| Compound | Symmetry | Case | Method | Remark | Top optical phonon [cm-1] |
|---|---|---|---|---|---|
| B2 AlRu | Pm-3m, #221 | +1% biaxial strain in the (001) plane | MACE-MPA-0 (machine-learned potential) | without LO-TO splitting | 278 |
| TaZnO3 | Pm-3m, #221 | - | SevenNet-0 (machine-learned potential) | without LO-TO splitting | 508 |